formula	space group	case	method	remark	result
PdPtCo2Ge2	P4mm	Ga substituting for Ge (next to 4 Co, 1 Pd and 4 Pt), 1 in 8	HSE12s	-	average DOS within approximately ±0.4 eV of the Fermi level 0.230 states/eV per atom; near-EF spin polarization 10.58 %; total magnetic moment per cell 12.16 μ_B; highest spin magnetic moment among all atomic sites 1.758 μ_B
(100)-oriented monoclinic CsAsF₄ surface	#5	15.2 Å film	r²SCAN	-	electron affinity 1.9 eV
monoclinic PbN₃Cl	#11	S incorporated on the Cl sublattice, 1 in 6	r²SCAN	doubtful: the moment doesn't fit the electron count, so bands are partly filled on this k-mesh	total magnetic moment per cell 0.751 μ_B; highest spin magnetic moment among all atomic sites 0.248 μ_B
cubic Nb₄SbSe₈	#216	-	r²SCAN	-	E_f -0.8 eV per atom
rhombohedral PtPbBi₆I₁₂	#148	Cl incorporated on the I sublattice (2-fold site), 1 in 24	PET-OMAD-S+D3(BJ) (machine-learned potential)	-	substitutional energy -0.2 eV
CaCO3	P-1	(001) surface, 18.7 Å film	PBEsol	-	valence band maximum below the vacuum level 6.0 eV
PtPd6Au2	C2/m	(100) surface, 16.7 Å film	HSE06	-	WF 5.2 eV
trigonal V₂W₃CN₄	#156	neutral antisite vanadium on the W sublattice (site 3 of 3), 40-atom cell	rev-vdW-DF2	doubtful: the average over energy may be far from the value at the Fermi level itself, and can even change the other way	average DOS within approximately ±0.4 eV of the Fermi level 0.385 states/eV per atom
Co2Ag	P-3m1	(10-10) surface, 9.1 Å film	HSE06	doubtful: the cells may be in different spin or electronic states, so their differences needn't come from the stated change	WF 4.4 eV
(112̄0)-oriented rhombohedral ScCrAs₂ surface	#166	5.6 Å film	PBEsol+DMFT	-	calculated band-gap energy 0.0 eV
(101̄0)-oriented rhombohedral ordered Hg₀.₅Zn₀.₅O surface	#166	5.5 Å film	SevenNet-0 (machine-learned potential)	-	surface formation energy 0.4 J/m^2
(110)-oriented tetragonal PdCuZnAl surface	#99	12.9 Å film	r²SCAN+D3(BJ)	-	surface formation energy 1.7 J/m^2
Y5ScAl4	P4/mmm	neutral Sc vacancy, 40-atom cell	r²SCAN	-	largest host-atom relaxation distance 0.167 angstrom
(110)-oriented tetragonal CaScSe₂ surface	#123	14.0 Å film	r²SCAN	-	WF 2.5 eV
Ga8BiSe7	C2/m	close pair	r²SCAN0	doubtful	calculated largest eigenvalue gap in the neighborhood of the Fermi level 1.232 eV
MnIr2Co	P4/mmm	neutral Co vacancy, 32-atom cell	r²SCAN	-	average outward displacement of the defect's nearest neighbors -0.037 angstrom; largest host-atom relaxation distance 0.046 angstrom
triclinic Pd₃Cu₇	#2	-	HSE06	-	average DOS within approximately ±0.4 eV of the Fermi level 0.221 states/eV per atom
Tl5Te2Br	I4/mcm	Cl substituting for Br, 1 in 4	PET-OMat-S (machine-learned potential)	-	substitutional energy -0.3 eV
Mg2Pd9Au	P4/mmm	neutral Au-on-Mg antisite, 24-atom cell, from the pure elements	r²SCAN+SOC	-	formation energy E_f 1.5 eV
Sr3Al2O6	I4/mmm	(101) surface, 7.4 Å film	rigid-ion Morse (force field)	-	surface formation energy 1.0 J/m^2
Cr2Hf2C3	R3m	neutral Hf vacancy (3-fold site), 28-atom cell	r²SCAN	-	average DOS within approximately ±0.4 eV of the Fermi level 0.429 states/eV per atom; near-EF spin polarization 13.73 %; total magnetic moment per cell 17.47 μ_B; highest spin magnetic moment among all atomic sites 2.479 μ_B
(112̄0)-oriented rhombohedral Ga₃Al₂N₃P₂ surface	#160	6.8 Å film	LDA	doubtful: it includes the strain energy of another functional's geometry	surface formation energy 0.8 J/m^2
trigonal AuCuIn₂Sn₄	#156	neutral antisite Sn on the Cu sublattice, 32-atom cell, from the pure elements	SevenNet-0 (machine-learned potential)	-	formation energy E_f 0.4 eV
SnTe5	P2/m	(100) surface, 11.0 Å film	optPBE-vdW	-	WF 5.3 eV